Calculated properties

Cs3TeO4F (P-43m) was studied in PBEsol+D4, where its formation energy per atom equals -1.73 eV per atom.
Within N12, Ta5Pt (C2/m) is found to have a formation energy per atom of -0.22 eV per atom.
Within PET-MAD-S 1.6 (machine-learned potential), Li8Po3Te (Pm-3m) is found to have a formation energy per atom of -1.05 eV per atom.
NaLa2TaO6 (P2_1/c) was studied in DFT (PBEsol), where its formation energy per atom equals -3.13 eV per atom.
Within SevenNet-l3i5 (machine-learned potential), RbClF2 (R-3m) (remark: doubtful: it relaxed to a cell whose proportions differ from the given one's by over 8%) is found to have a formation energy per atom of -1.68 eV per atom.
CsMgAgO2 (Cmme) was studied in optPBE-vdW, where its formation energy per atom equals -1.65 eV per atom.
Within WC, SrB2SiS6 (P1) (remark: doubtful: it includes the strain energy of another functional's geometry) is found to have a formation energy per atom of -0.91 eV per atom.
Na2SiSO6 (R3) was studied in DFT (PBEsol), where its formation energy per atom equals -1.81 eV per atom.
MgZnSi2As4 (Pc) was studied in DFT (PBEsol), where its formation energy per atom equals -0.22 eV per atom.
RhLiCu4 (F-43m) was studied in vdW-DF-cx, where its formation energy per atom equals 0.09 eV per atom.
Within r2SCAN+D3(BJ), Pt3S4O2 (R3) is found to have a formation energy per atom of -0.48 eV per atom.
Within rVV10, In3GaSe4I4 (P1) is found to have a formation energy per atom of -0.65 eV per atom.